As measured, HfSiO4 (hafnon (zircon structure), I41/amd) has a formation enthalpy of -2050.6 kJ/mol, or -3.5422 eV/atom (298 K, drop solution calorimetry). HfSiO4 (P21) was studied in DFT (PBEsol), where its enthalpy of formation equals -3.01 eV atom⁻¹.